DFT results

AcNaO4Sr2 in P2/m by r2SCAN meta-GGA -> Bader partial charge averaged over Na sites 0.86 e, Bader partial charge averaged over Sr sites 1.54 e, Bader partial charge averaged over Ac sites 2.14 e, Bader partial charge averaged over O sites -1.52 e
HfIn2Sc in Cmmm by r2SCAN meta-GGA -> per-atom electron population of the occupied Sc(3d) states 1.9, Sc 3d-band center vs. E_F (occupied states) -1.54 eV, per-atom electron population of the occupied Hf(5d) states 3.1, Hf 5d-band center vs. E_F (occupied states) -1.82 eV, per-atom electron population of the occupied In(5s) states 1.1, In 5s-band center vs. E_F (occupied states) -6.21 eV
CeCl8Na2Sr in P2/m by r²SCAN+rVV10 shifted to the HSE06 gap -> theoretical onset energy in excess of the band gap E_g 0.23 eV, lowest photon energy with direct absorption coefficient α_dir ≥ 10 μm⁻¹ 3.33 eV, absorption coefficient at 589 nm from direct transitions 0.026 per μm, ideal solar cell efficiency for a 0.5 μm thick absorber with direct absorption only 13.5 %
O8TeTi3 in P1 by r2SCAN meta-GGA -> electron m* at 14° relative to [110] 3.1 mₑ, electron m* at 12° relative to [1−11] 5.2 mₑ, electron m* at 15° relative to [10−1] 8.5 mₑ
AsFe2LaN in Cmcm by r2SCAN meta-GGA -> net magnetization 0.0 μ_B/atom
O6PdTeTi in P-31c by HSE06 hybrid DFT -> theoretical minimum direct band gap 3.15 eV
Al2Pd9Sr in I41/amd by r2SCAN meta-GGA -> mean Bader atomic volume of strontium 18.0 Å3, mean Bader atomic volume of palladium 18.7 Å3, mean Bader atomic volume of aluminum 6.3 Å3
C22H22CoN8O6S2 in P-1 by r²SCAN+rVV10 -> electron DOS effective mass 10 mₑ, effective density of states at the conduction band edge at 300 K 8.5e+20 per cm³, ΔE to next CB (same spin) 0.10 eV, energy of the opposite-spin conduction band minimum above the CBM 0.11 eV, m_dh* 14 mₑ, N_V (300 K) 1.3e+21 per cm³
CaCuAg2Al2 in Cmmm by r2SCAN meta-GGA -> optical dielectric constant (real part, 633 nm) -6.4, imaginary part of the dielectric constant at a wavelength of 633 nm 12
zinc oxysulfate (Zn3O(SO4)2) in P21/m by r2SCAN meta-GGA -> mean Bader atomic volume of zinc 9.8 Å3, mean Bader atomic volume of sulfur 3.5 Å3, mean Bader atomic volume of oxygen 15.1 Å3
Fr2RbScCl6 in Fm-3m by r²SCAN+rVV10 -> E_form -2.4 eV per atom
C16H15Cl2NO2S in P-1 by r²SCAN+rVV10 -> nearest-neighbour C–H distance 1.08 Å, nearest-neighbour spacing d(C–C) 1.33 Å, nearest-neighbour C–N distance 1.39 Å, nearest-neighbour O–S distance 1.43 Å, nearest-neighbour C–Cl distance 1.71 Å
Ga4MgY in P-6m2 by r2SCAN meta-GGA -> CIE 1976 lightness 84, redness (a*) 2, CIELAB yellow-blue coordinate b* -4, chroma (C*_ab) 4
double perovskite Ca2CrO6Sb by r²SCAN+U -> absolute difference between majority- and minority-spin VBM energies 1.30 eV, opposite-spin conduction band edge above the CBM 0.49 eV
As5AuLa6 in C2/m by r²SCAN+rVV10 -> Bader partial charge averaged over La sites 1.62 e, Bader partial charge averaged over Au sites -1.14 e, Bader partial charge averaged over As sites -1.72 e
Cr3GaTe8Zn2 in R-3m by r²SCAN+rVV10 -> K/μ 2.10, v_l 3.94 km/s, speed of sound (transverse waves) 2.13 km/s, Debye sound velocity v_D 2.38 km/s, θ_Debye 238 K, amorphous limit of the lattice thermal conductivity 0.51 W m-1 K-1
CoMn4Ru in Cmmm by r2SCAN meta-GGA -> electronic density of states at the Fermi level N(E_F) 0.52 per eV per atom
CsTlUTe3 in P21/m by r²SCAN+rVV10 -> hull distance 34 meV per atom, E_coh 3.71 eV per atom, density 6.63 g/cm3, formation energy with SOC -0.932 eV per atom
Ca2Au4Zn3Ge in P-4m2 by r2SCAN meta-GGA -> width of the photon-energy range with hyperbolic dispersion 0.00 eV, interband ε_2 averaged over 800–2500 nm 52
Rb2Au2Sn in C2/c by r2SCAN meta-GGA -> rubidium electric field gradient (V_zz) 6.51 ×10²¹ V/m², asymmetry parameter η of the Rb EFG tensor 0.91, Rb NQCC (absolute value) 21.0 MHz, highest Rb NQR frequency 11.9 MHz, tin electric field gradient (V_zz) 13.4 ×10²¹ V/m², asymmetry parameter η of the Sn EFG tensor 0.32
BaGaF5 in C2/c by r²SCAN shifted to the HSE06 gap -> lowest photon energy with direct absorption coefficient α_dir ≥ 1 μm⁻¹ 8.71 eV, theoretical onset energy in excess of the band gap E_g 0.47 eV, lowest photon energy with direct absorption coefficient α_dir ≥ 10 μm⁻¹ 9.24 eV, absorption coefficient at 589 nm from direct transitions 0.00 per μm, ideal solar cell efficiency for a 0.5 μm thick absorber with direct absorption only 0.0 %
NiPd2Se4 in C2/m by HSE06 hybrid DFT -> theoretical VBM–CBM gap 0.0 eV
Cr5KTe8 in C2/m by HSE06 hybrid DFT -> theoretical VBM–CBM gap 0.0 eV
Cl7Na3Ti in Cm by r²SCAN+rVV10 -> E_form -2.0 eV per atom